Computed values

Formula	Case	Theory	Remark	Result
amorphous InGaZnO4 of low density (5.24 g/cm³)	In atom (neighbours O at 2.08, 2.09, 2.21, 2.23, 2.29 and 2.56 Å; nearest metal Zn at 2.84 Å; 5.76 Å from the defect) at an O vacancy (charge +1; the missing O was bonded to 1 In, 1 Ga and 1 Zn; nearest metals In at 2.3 Å, Zn at 2.6 Å, Zn at 2.8 Å, Ga at 2.9 Å and In at 3.1 Å)	r2SCAN	a learned potential made the glass; it may ionize in a larger cell; this form is never the stable one in HSE06	s contribution to the local spin moment in the PAW sphere 0.003 electrons; p contribution to the atom's net spin in its projector augmented-wave (PAW) sphere 0.000 electrons; d-orbital spin population in the atom's PAW sphere 0.000 electrons
gas-phase reaction TaCl5(PMe3) → TaCl5 + PMe3	-	a collision-limit estimate on ωB97M-V//PBE0-D3(BJ)	not checked against measurements	log10(k∞,max/s⁻¹) at 200 °C 3.4; log10(k∞,max/s⁻¹) at 300 °C 5.9; log10(k∞,max/s⁻¹) at 400 °C 7.7